Simulation summary

Au4Ge2Bi3 [P-1] was studied in r2SCAN, where its absorption cross section per particle volume (C_abs/V) for a small sphere immersed in water, 400 to 700 nm equals 9.9 μm²/μm³ and its absorption cross section per particle volume (C_abs/V) for a small sphere immersed in water, 700 to 1350 nm equals 2.8 μm²/μm³. Within r2SCAN+rVV10, C16H15N [P2_1] is found to have an E_form of -0.04 eV atom⁻¹. Zr2PtZn intermetallic [Amm2] was studied in r2SCAN, where its L* value equals 79, its a* (CIELAB colour) equals 1, its b* equals 8 and its CIELAB chroma equals 8. Lu2O2(CO3) [Cmcm] was studied in r2SCAN, where its lutetium 5d occupation number per atom equals 1.2, its mean energy of the filled lutetium 5d states measured from the valence band edge equals -2.93 eV, its lutetium 4f occupation number per atom equals 14, its mean energy of the filled lutetium 4f states measured from the valence band edge equals -1.96 eV, its carbon 2p occupation number per atom equals 1.4 and its mean energy of the filled carbon 2p states measured from the valence band edge equals -6.73 eV.